{"formula": "TaWMo", "sg": "P3m1", "case": "(11-20) slab, thickness t = 4.5 Å", "xc": "DFT (PBE)", "specific surface energy [J/m²]": 2.9}
{"formula": "MnFeNi₂", "sg": "I-4m2", "case": "(100) slab, thickness t = 7.1 Å", "xc": "DFT (PBEsol)", "electronic DOS in a window of about ±0.2 eV centered on the Fermi energy [states/eV per atom]": 1.047, "degree of spin polarisation around EF [%]": -48.92, "largest atomic spin magnetic moment [μB]": 3.783}
{"formula": "MnBi", "sg": "P63/mmc", "case": "(10-10) surface, 7.3 Å film", "xc": "PET-OMat-S (machine-learned potential)", "specific surface energy [J/m²]": 0.6}
{"formula": "YGa2N3", "sg": "P3m1", "case": "Zn substituting for Ga (site 2 of 2), 1 in 8", "xc": "SevenNet-l3i5 (machine-learned potential)", "substitutional energy [eV]": 1.6}